Calculated properties

| compound | space group | functional | result |
|---|---|---|---|
| Cm₃P₂S | #71 | r2SCAN | Cm 6d orbital occupancy per atom 2.1; Cm 5f orbital occupancy per atom 7.1; centre of gravity of the filled curium 5f states with respect to the Fermi energy -3.82 eV; P 3p orbital occupancy per atom 3.7; occupied P 3p band center relative to the Fermi level -2.95 eV; S 3p orbital occupancy per atom 4.5 |
| Ru₅W₂TiB₂ | #127 | r2SCAN | B 2p orbital occupancy per atom 2.5; occupied B 2p band center relative to the Fermi level -5.39 eV |
| Sn₂Al₃FeZr₃ | #189 | r2SCAN | Zr 4d orbital occupancy per atom 3.2; occupied Zr 4d band center relative to the Fermi level -2.32 eV; Fe 3d orbital occupancy per atom 6.9; occupied Fe 3d band center relative to the Fermi level -2.07 eV; Al 3p orbital occupancy per atom 2.2; occupied Al 3p band center relative to the Fermi level -3.88 eV |
| Zn₂AgBa₅ | #140 | r2SCAN | Ba 5p orbital occupancy per atom 6.0; occupied Ba 5p band center relative to the Fermi level -14.57 eV; Ag 4d orbital occupancy per atom 9.9; occupied Ag 4d band center relative to the Fermi level -4.78 eV; Zn 3d orbital occupancy per atom 10; occupied Zn 3d band center relative to the Fermi level -7.27 eV |